PBEsol predicts that the (110) surface of MnRhCoZn (space group F-43m) (8.2 Å film) (remark: doubtful) has a work function Φ of 4.68 eV.

HSE06 gives the (0 1 0) surface of monoclinic Sc6Ge2PTe3 (space group C2/m) (17.7 Å film) a work function Φ of 3.91 eV.

PBEsol predicts that the (10-10) surface of hexagonal Pt5Ni (space group P-62m) (8.1 Å film) has a work function Φ of 5.38 eV.

vdW-DF3-opt2 gives a neutral vacant As site in a sheet of AsP (32-atom cell) (remark: doubtful: a missing or small moment may come from starting with too little spin, or none) a work function Φ of 5.68 eV.